DFT results

Within r²SCAN+rVV10, C7H9NO (Pc) is found to have an elastic constant (C46) of -2.6 GPa. V13Mo2 (P-1) was studied in r²SCAN, where its elastic constant (C44) equals 65.1 GPa, its elastic constant (C55) equals 58.4 GPa, its elastic constant (C66) equals 50.9 GPa, its elastic constant (C14) equals -12.0 GPa, its elastic constant (C15) equals 20.5 GPa and its elastic constant (C16) equals 0.6 GPa. RbCrUO6 (P21/c) was studied in r²SCAN+U, where its elastic constant (C11) equals 36.1 GPa, its elastic constant (C12) equals 27.2 GPa, its elastic constant (C13) equals 21.7 GPa, its elastic constant (C22) equals 109 GPa, its elastic constant (C23) equals 44.5 GPa and its elastic constant (C33) equals 99.0 GPa. Within r²SCAN, Sr2P4O12·6H2O (P-1) is found to have an elastic constant (C11) of 52.8 GPa, an elastic constant (C12) of 28.6 GPa, an elastic constant (C13) of 28.3 GPa, an elastic constant (C22) of 88.9 GPa, an elastic constant (C23) of 30.0 GPa and an elastic constant (C33) of 91.9 GPa.